compound, symmetry, functional, remark, average volume per atom [Å^3/atom]
HfRu2B2, I4/mmm, HISS+SOC, doubtful: this method may have relaxed the cell to another structure than the given one, 12.6